{"compound": "WO3", "space_group": "Pbcm", "method": "r²SCAN", "electrons per atom (filled shells, W 5d)": 3.0, "band centre from the valence band top (filled shells, W 5d) [eV]": -4.56, "electrons per atom (filled shells, O 2p)": 4.8, "band centre from the valence band top (filled shells, O 2p) [eV]": -2.90}
{"compound": "scandium hafnium aluminum nitride Sc4Hf2Al3N3", "space_group": "C2/c", "method": "r²SCAN", "electrons per atom (filled shells, Sc 3d)": 1.7, "band centre from the Fermi level (filled shells, Sc 3d) [eV]": -2.22, "electrons per atom (filled shells, Hf 5d)": 2.7, "band centre from the Fermi level (filled shells, Hf 5d) [eV]": -2.75, "electrons per atom (filled shells, Al 3p)": 2.3, "band centre from the Fermi level (filled shells, Al 3p) [eV]": -2.20}
{"compound": "La2Pt4AgP3", "space_group": "P-4m2", "method": "r²SCAN", "electrons per atom (filled shells, Ag 4d)": 9.8, "band centre from the Fermi level (filled shells, Ag 4d) [eV]": -5.20, "electrons per atom (filled shells, P 3p)": 3.6, "band centre from the Fermi level (filled shells, P 3p) [eV]": -4.65}
{"compound": "barium manganese germanide BaMn3Ge2", "space_group": "P63/mmc", "method": "r²SCAN", "electrons per atom (filled shells, Ge 4p)": 3.8, "band centre from the Fermi level (filled shells, Ge 4p) [eV]": -2.51}
{"compound": "barium uranium telluride BaUTe4", "space_group": "C2/m", "method": "r2SCAN+rVV10", "electrons per atom (filled shells, Ba 5p)": 6.0, "band centre from the Fermi level (filled shells, Ba 5p) [eV]": -13.42, "electrons per atom (filled shells, U 6d)": 2.4, "electrons per atom (filled shells, U 5f)": 3.0, "band centre from the Fermi level (filled shells, U 5f) [eV]": -0.58, "electrons per atom (filled shells, Te 5s)": 1.8}
{"compound": "lanthanum gallium silicide LaGaSi", "space_group": "P63/mmc", "method": "r²SCAN", "electrons per atom (filled shells, Ga 4p)": 2.2, "band centre from the Fermi level (filled shells, Ga 4p) [eV]": -3.61, "electrons per atom (filled shells, Si 3p)": 2.8, "band centre from the Fermi level (filled shells, Si 3p) [eV]": -3.51}
{"compound": "SeF", "space_group": "P1", "method": "r2SCAN+rVV10", "electrons per atom (filled shells, Se 4p)": 3.3, "band centre from the valence band top (filled shells, Se 4p) [eV]": -3.07, "electrons per atom (filled shells, F 2p)": 5.3, "band centre from the valence band top (filled shells, F 2p) [eV]": -5.53}
{"compound": "Cs2KCuF6 double perovskite", "method": "r²SCAN", "electrons per atom (filled shells, F 2p)": 5.7, "band centre from the valence band top (filled shells, F 2p) [eV]": -1.48}
{"compound": "Ti4RhIn3 intermetallic", "space_group": "P4/mmm", "method": "r²SCAN", "electrons per atom (filled shells, Ti 3d)": 2.9, "band centre from the Fermi level (filled shells, Ti 3d) [eV]": -1.53, "electrons per atom (filled shells, Rh 4d)": 8.3, "band centre from the Fermi level (filled shells, Rh 4d) [eV]": -3.33, "electrons per atom (filled shells, In 5s)": 1.1, "band centre from the Fermi level (filled shells, In 5s) [eV]": -6.31}
{"compound": "HfZn2 intermetallic", "space_group": "P63/mmc", "method": "r²SCAN", "electrons per atom (filled shells, Hf 5d)": 3.7, "band centre from the Fermi level (filled shells, Hf 5d) [eV]": -1.91, "electrons per atom (filled shells, Zn 3d)": 9.9, "band centre from the Fermi level (filled shells, Zn 3d) [eV]": -7.27}
{"compound": "ScMg2Au2Zn2 intermetallic", "space_group": "R-3m", "method": "r²SCAN", "electrons per atom (filled shells, Sc 3d)": 2.2, "band centre from the Fermi level (filled shells, Sc 3d) [eV]": -1.98, "electrons per atom (filled shells, Au 5d)": 9.7, "band centre from the Fermi level (filled shells, Au 5d) [eV]": -5.23, "electrons per atom (filled shells, Zn 3d)": 10, "band centre from the Fermi level (filled shells, Zn 3d) [eV]": -7.45}
{"compound": "orthorhombic barium vanadium sulfide", "space_group": "Cmc21", "method": "r²SCAN", "electrons per atom (filled shells, Ba 5p)": 6.0, "band centre from the valence band top (filled shells, Ba 5p) [eV]": -13.13, "electrons per atom (filled shells, V 3d)": 3.7, "band centre from the valence band top (filled shells, V 3d) [eV]": -2.63, "electrons per atom (filled shells, S 3p)": 4.8, "band centre from the valence band top (filled shells, S 3p) [eV]": -2.88}
{"compound": "CsLiPbF6", "space_group": "P312", "method": "r²SCAN", "electrons per atom (filled shells, Cs 5p)": 6.0, "band centre from the valence band top (filled shells, Cs 5p) [eV]": -3.64, "electrons per atom (filled shells, Pb 6s)": 0.8, "band centre from the valence band top (filled shells, Pb 6s) [eV]": -5.52, "electrons per atom (filled shells, Pb 6p)": 0.7, "band centre from the valence band top (filled shells, Pb 6p) [eV]": -2.27}
{"compound": "Pd3Sn intermetallic", "space_group": "Pmmn", "method": "r²SCAN", "electrons per atom (filled shells, Pd 4d)": 9.4, "band centre from the Fermi level (filled shells, Pd 4d) [eV]": -2.91, "electrons per atom (filled shells, Sn 5s)": 1.3, "band centre from the Fermi level (filled shells, Sn 5s) [eV]": -8.22, "electrons per atom (filled shells, Sn 5p)": 2.5, "band centre from the Fermi level (filled shells, Sn 5p) [eV]": -4.07}
{"compound": "C6H13Cl2CoN5O4", "space_group": "P-1", "method": "r2SCAN+rVV10", "electrons per atom (filled shells, Co 3d)": 7.2, "band centre from the valence band top (filled shells, Co 3d) [eV]": -1.86, "electrons per atom (filled shells, C 2p)": 2.5, "band centre from the valence band top (filled shells, C 2p) [eV]": -6.30, "electrons per atom (filled shells, O 2p)": 5.0, "band centre from the valence band top (filled shells, O 2p) [eV]": -5.53}
{"compound": "NiCu2Zn5 intermetallic", "space_group": "I4/mmm", "method": "r²SCAN", "electrons per atom (filled shells, Ni 3d)": 9.1, "band centre from the Fermi level (filled shells, Ni 3d) [eV]": -1.84, "electrons per atom (filled shells, Cu 3d)": 9.8, "band centre from the Fermi level (filled shells, Cu 3d) [eV]": -3.46, "electrons per atom (filled shells, Zn 3d)": 10, "band centre from the Fermi level (filled shells, Zn 3d) [eV]": -7.86}